Computed values

crystal, case, functional, remark, result
"O-transfer step from adsorbed WOI to the W(110) surface, WOI* → WI* + O*", -, harmonic transition-state theory on optB88-vdW//rev-vdW-DF2, the same calculation in rev-vdW-DF2 missed its lab check on barriers, log10 k_fwd (s⁻¹) at 200 °C 3.3; log10 k_fwd (s⁻¹) at 300 °C 4.9; log10 k_fwd (s⁻¹) at 400 °C 6.0
elementary step H2* → 2 H* on HfN(100) with mixed Hf/N termination, -, harmonic transition-state theory on RPBE//rev-vdW-DF2, the program warned about an electronic state, log10 k_fwd (s⁻¹) at 200 °C 6.5; log10 k_fwd (s⁻¹) at 300 °C 7.4; log10 k_fwd (s⁻¹) at 400 °C 8.0; base-10 logarithm of the per-site reverse rate constant in s⁻¹ at 300 °C and unit coverages 1.3; reactive sticking coefficient at 300 °C (log10) -6.9
"loss of the cyclic C(CH2)CHCHCHCH ligand from adsorbed Ru(cyclo-C(CH2)CHCHCHCH) to the Ru(0001) surface, leaving Ru*", -, harmonic transition-state theory on optB88-vdW//rev-vdW-DF2, the same calculation in rev-vdW-DF2 missed its lab check on barriers; DFT didn't follow the whole path, log10 k_fwd (s⁻¹) at 200 °C 8.4; log10 k_fwd (s⁻¹) at 300 °C 9.2; log10 k_fwd (s⁻¹) at 400 °C 9.7; base-10 logarithm of the per-site reverse rate constant in s⁻¹ at 300 °C and unit coverages 4.9
"H-transfer step from adsorbed CH2CHC to the Ni(111) surface, CH2CHC* → CHCHC* + H*", -, harmonic transition-state theory on rev-vdW-DF2, this method missed its lab check on barriers, log10 k_fwd (s⁻¹) at 200 °C 8.8; log10 k_fwd (s⁻¹) at 300 °C 9.6; log10 k_fwd (s⁻¹) at 400 °C 10.1; base-10 logarithm of the per-site reverse rate constant in s⁻¹ at 300 °C and unit coverages 8.2
the reaction Al(N(CH3)2)3* + TaCl5* → Al(N(CH3)2)3Cl* + TaCl4* on Al-terminated Al3Ta(110), -, harmonic transition-state theory on optB88-vdW//rev-vdW-DF2, the same calculation in rev-vdW-DF2 missed its lab check on barriers, base-10 logarithm of the per-site forward rate constant in s⁻¹ at 200 °C and unit coverages 1.2; base-10 logarithm of the per-site forward rate constant in s⁻¹ at 300 °C and unit coverages 3.3; base-10 logarithm of the per-site forward rate constant in s⁻¹ at 400 °C and unit coverages 4.8
SiClF* ⟶ SiCl* + F* dissociation on the mixed Ru/Si-terminated (110) facet of RuSi (CsCl type), -, harmonic transition-state theory on RPBE//rev-vdW-DF2, -, log10 k_fwd (s⁻¹) at 200 °C 4.5; log10 k_fwd (s⁻¹) at 300 °C 5.9; log10 k_fwd (s⁻¹) at 400 °C 6.9; base-10 logarithm of the per-site reverse rate constant in s⁻¹ at 300 °C and unit coverages 11.1
bond-breaking step that turns adsorbed CCN into adsorbed C2 plus nitrogen adatom on Co/Si-terminated CoSi(100), -, harmonic transition-state theory on optB88-vdW//rev-vdW-DF2, the same calculation in rev-vdW-DF2 missed its lab check on barriers, log10 k_fwd (s⁻¹) at 200 °C -2.7; log10 k_fwd (s⁻¹) at 300 °C -0.1; log10 k_fwd (s⁻¹) at 400 °C 1.8; base-10 logarithm of the per-site reverse rate constant in s⁻¹ at 300 °C and unit coverages 4.8
"H-transfer step from adsorbed CH2CHCC to the Mo(110) surface, CH2CHCC* → CHCHCC* + H*", -, harmonic transition-state theory on rev-vdW-DF2, this method missed its lab check on barriers, log10 k_fwd (s⁻¹) at 200 °C 9.0; log10 k_fwd (s⁻¹) at 300 °C 9.8; log10 k_fwd (s⁻¹) at 400 °C 10.3; base-10 logarithm of the per-site reverse rate constant in s⁻¹ at 300 °C and unit coverages 5.9
reaction TiCl* + H* → Ti* + HCl* on Si-terminated C54-TiSi2(111), -, harmonic transition-state theory on rev-vdW-DF2, this method missed its lab check on barriers, base-10 logarithm of the per-site forward rate constant in s⁻¹ at 200 °C and unit coverages -10.6; base-10 logarithm of the per-site forward rate constant in s⁻¹ at 300 °C and unit coverages -6.5; base-10 logarithm of the per-site forward rate constant in s⁻¹ at 400 °C and unit coverages -3.6; base-10 logarithm of the per-site reverse rate constant in s⁻¹ at 300 °C and unit coverages 11.6
bond-breaking step that turns adsorbed CH3C(NH)NH2 into adsorbed CH3C(N)NH2 plus hydrogen adatom on Al/Co-terminated CoAl(110), -, harmonic transition-state theory on r2SCAN+rVV10//rev-vdW-DF2, the same calculation in rev-vdW-DF2 missed its lab check on barriers; the slab's lower magnetic state isn't used, log10 k_fwd (s⁻¹) at 200 °C 8.5; log10 k_fwd (s⁻¹) at 300 °C 9.3; log10 k_fwd (s⁻¹) at 400 °C 9.9; base-10 logarithm of the per-site reverse rate constant in s⁻¹ at 300 °C and unit coverages 0.5; reactive sticking coefficient at 300 °C (log10) 0.0
the reaction CH2C(O)CHCHCHCH* + O* → CH2C(O)CHCCHCH* + OH* on Rh(111), -, harmonic transition-state theory on optB88-vdW//rev-vdW-DF2, the same calculation in rev-vdW-DF2 missed its lab check on barriers, base-10 logarithm of the per-site forward rate constant in s⁻¹ at 200 °C and unit coverages -1.7; base-10 logarithm of the per-site forward rate constant in s⁻¹ at 300 °C and unit coverages 1.0; base-10 logarithm of the per-site forward rate constant in s⁻¹ at 400 °C and unit coverages 2.9; base-10 logarithm of the per-site reverse rate constant in s⁻¹ at 300 °C and unit coverages 2.7
reaction Ir(cod)(Cp)* → Ir(cyclo[CCHCHCHCH])(cod)* + H* on Ir(111), "cod: 1,5-cyclooctadiene", harmonic transition-state theory on optB88-vdW//rev-vdW-DF2, "the same calculation in rev-vdW-DF2 missed its lab check on barriers; the barrier may be too low, as DFT didn't follow the whole path", log10 k_fwd (s⁻¹) at 200 °C 12.8; log10 k_fwd (s⁻¹) at 300 °C 12.8; log10 k_fwd (s⁻¹) at 400 °C 12.8; base-10 logarithm of the per-site reverse rate constant in s⁻¹ at 300 °C and unit coverages -10.1; reactive sticking coefficient at 300 °C (log10) 0.0
the reaction AlH2* → AlH* + H* on Al-terminated γ-TiAl(110), -, harmonic transition-state theory on r2SCAN+rVV10//rev-vdW-DF2, the same calculation in rev-vdW-DF2 missed its lab check on barriers; no saddle was found on the path; the slab's lower magnetic state isn't used, log10 k_fwd (s⁻¹) at 200 °C 13.0; log10 k_fwd (s⁻¹) at 300 °C 13.1; log10 k_fwd (s⁻¹) at 400 °C 13.1; base-10 logarithm of the per-site reverse rate constant in s⁻¹ at 300 °C and unit coverages 7.5
dissociation of adsorbed Ta(NH2)Cl to adsorbed TaCl and NH2 on N-terminated ε-TaN(10-11), -, harmonic transition-state theory on optB88-vdW//rev-vdW-DF2, the same calculation in rev-vdW-DF2 missed its lab check on barriers, log10 k_fwd (s⁻¹) at 200 °C 6.0; log10 k_fwd (s⁻¹) at 300 °C 7.2; log10 k_fwd (s⁻¹) at 400 °C 8.1; base-10 logarithm of the per-site reverse rate constant in s⁻¹ at 300 °C and unit coverages 6.4
the reaction AlH3(N(CH3)3)* → AlH3* + N(CH3)3* on Al-terminated RuAl(100) precovered with 14.9 Al per nm², 1.07 nm² cell, harmonic transition-state theory on r2SCAN+rVV10//rev-vdW-DF2, "the same calculation in rev-vdW-DF2 missed its lab check on clean surfaces' barriers; a bond is so stretched that an adsorbate may be little more than its pieces; an adsorbed state may be short-lived; the barrier may be far too high, as the path may not begin at the reactant's lowest pose; the layer is metastable; only an estimate, as no saddle converged; may be too fast, as any rise to the separated fragments isn't counted", log10 k_fwd (s⁻¹) at 200 °C 6.7; log10 k_fwd (s⁻¹) at 300 °C 7.9; log10 k_fwd (s⁻¹) at 400 °C 8.8
adsorbed WCl5 + adsorbed H → adsorbed WCl4 + adsorbed HCl on Si-terminated tetragonal WSi2(112), -, harmonic transition-state theory on RPBE//rev-vdW-DF2, "close to its periodic image, so may depend on the cell's size; only an estimate, as no saddle converged; a reactant or product has no intact minimum", base-10 logarithm of the per-site forward rate constant in s⁻¹ at 200 °C and unit coverages -9.6; base-10 logarithm of the per-site forward rate constant in s⁻¹ at 300 °C and unit coverages -5.5; base-10 logarithm of the per-site forward rate constant in s⁻¹ at 400 °C and unit coverages -2.6
acac* → CH3C(O)CHC(CH2)O* + H* on the Cu(111) surface, acac: acetylacetonate, harmonic transition-state theory on RPBE//rev-vdW-DF2, -, log10 k_fwd (s⁻¹) at 200 °C -2.9; log10 k_fwd (s⁻¹) at 300 °C -0.4; log10 k_fwd (s⁻¹) at 400 °C 1.5; base-10 logarithm of the per-site reverse rate constant in s⁻¹ at 300 °C and unit coverages 8.2
elementary step CCC* → C2* + C* on NiSi2(111) with Si termination, -, harmonic transition-state theory on rev-vdW-DF2, this method missed its lab check on barriers; the surface itself rearranges, log10 k_fwd (s⁻¹) at 200 °C -4.0; log10 k_fwd (s⁻¹) at 300 °C -1.1; log10 k_fwd (s⁻¹) at 400 °C 1.0; base-10 logarithm of the per-site reverse rate constant in s⁻¹ at 300 °C and unit coverages 6.8
MoO(NH)(OH)Cl2* decomposition to Mo(NH)(OH)Cl2* + O* over Mo/N-terminated β-Mo2N(001), -, harmonic transition-state theory on r2SCAN+rVV10//rev-vdW-DF2, the same calculation in rev-vdW-DF2 missed its lab check on barriers, log10 k_fwd (s⁻¹) at 200 °C -2.3; log10 k_fwd (s⁻¹) at 300 °C 0.4; log10 k_fwd (s⁻¹) at 400 °C 2.3
Al–Cl bond cleavage (Al(CH3CH(CH2)CH3)3Cl* → Al(CH3CH(CH2)CH3)3* + Cl*) on the Al/Rh termination of RhAl(110), -, harmonic transition-state theory on rev-vdW-DF2, "this method missed its lab check on barriers; the barrier may be too low, as DFT didn't follow the whole path", log10 k_fwd (s⁻¹) at 200 °C 8.6; log10 k_fwd (s⁻¹) at 300 °C 9.4; log10 k_fwd (s⁻¹) at 400 °C 10.0; base-10 logarithm of the per-site reverse rate constant in s⁻¹ at 300 °C and unit coverages 6.0
cyclo[CH(SiH3)CHCHCHCH]* dissociation to cyclo[CH(SiH2)CHCHCHCH]* + H* over the Sc/Si-terminated (010) surface of ScSi (indexed with c < a < b), -, harmonic transition-state theory on r2SCAN+rVV10//rev-vdW-DF2, the same calculation in rev-vdW-DF2 missed its lab check on barriers; the program warned about an electronic state, log10 k_fwd (s⁻¹) at 200 °C 10.0; log10 k_fwd (s⁻¹) at 300 °C 10.6; log10 k_fwd (s⁻¹) at 400 °C 11.1; base-10 logarithm of the per-site reverse rate constant in s⁻¹ at 300 °C and unit coverages 9.1; reactive sticking coefficient at 300 °C (log10) 0.0
dissociation of Al(Me-amd)I* into Al(Me-amd)* and I* on Al/Sc-terminated Al3Sc(111), "Me-amd: N,N'-dimethylacetamidinate", harmonic transition-state theory on RPBE//rev-vdW-DF2, -, log10 k_fwd (s⁻¹) at 200 °C 10.1; log10 k_fwd (s⁻¹) at 300 °C 10.4; log10 k_fwd (s⁻¹) at 400 °C 10.6; base-10 logarithm of the per-site reverse rate constant in s⁻¹ at 300 °C and unit coverages 13.1
elementary step CH3C* → CH3* + C* on NbSi2(10-12) with Si termination, -, harmonic transition-state theory on rev-vdW-DF2, this method missed its lab check on barriers; the surface itself rearranges, log10 k_fwd (s⁻¹) at 200 °C -8.8; log10 k_fwd (s⁻¹) at 300 °C -4.9; log10 k_fwd (s⁻¹) at 400 °C -2.2; base-10 logarithm of the per-site reverse rate constant in s⁻¹ at 300 °C and unit coverages -2.6
reaction TaCl* + H* → Ta* + HCl* on Si-terminated TaSi2(10-12), -, harmonic transition-state theory on optB88-vdW//rev-vdW-DF2, the same calculation in rev-vdW-DF2 missed its lab check on barriers, base-10 logarithm of the per-site forward rate constant in s⁻¹ at 200 °C and unit coverages -18.6; base-10 logarithm of the per-site forward rate constant in s⁻¹ at 300 °C and unit coverages -13.0; base-10 logarithm of the per-site forward rate constant in s⁻¹ at 400 °C and unit coverages -9.1; base-10 logarithm of the per-site reverse rate constant in s⁻¹ at 300 °C and unit coverages 9.6
the reaction Co(CH3N(CH3)CH2CHN(CH3)CH3)Cl* → Co(CH3N(CH3)CH2CHN(CH3)CH3)* + Cl* on Co(0001), -, harmonic transition-state theory on RPBE//rev-vdW-DF2, -, log10 k_fwd (s⁻¹) at 200 °C 10.9; log10 k_fwd (s⁻¹) at 300 °C 11.2; log10 k_fwd (s⁻¹) at 400 °C 11.4; base-10 logarithm of the per-site reverse rate constant in s⁻¹ at 300 °C and unit coverages 9.9
reaction CH3O* → HCHO* + H* on Si-terminated ZrSi2(021) (axes c < a < b), -, harmonic transition-state theory on r2SCAN+rVV10//rev-vdW-DF2, the same calculation in rev-vdW-DF2 missed its lab check on barriers, log10 k_fwd (s⁻¹) at 200 °C -4.6; log10 k_fwd (s⁻¹) at 300 °C -1.7; log10 k_fwd (s⁻¹) at 400 °C 0.3; base-10 logarithm of the per-site reverse rate constant in s⁻¹ at 300 °C and unit coverages 1.5
reaction RhH(PF3)4(a) → Rh(PF3)4(a) + H(a) on RhSi(011) in the MnP structure with Si termination (axes b < a < c), -, harmonic transition-state theory on optB88-vdW//rev-vdW-DF2, the same calculation in rev-vdW-DF2 missed its lab check on barriers, log10 k_fwd (s⁻¹) at 200 °C 9.5; log10 k_fwd (s⁻¹) at 300 °C 10.0; log10 k_fwd (s⁻¹) at 400 °C 10.4; base-10 logarithm of the per-site reverse rate constant in s⁻¹ at 300 °C and unit coverages 4.3; reactive sticking coefficient at 300 °C (log10) -0.4